{"formula": "ThH₂Br₂", "sg": "P3̄m1", "xc": "r²SCAN's harmonic phonons", "band gap shift due to zero-point motion in a fixed cell, with phonons from r2SCAN [meV]": -270, "phonon-induced bandgap shift ΔEg at T = 300 K (r2SCAN phonons, no thermal expansion) [meV]": -465}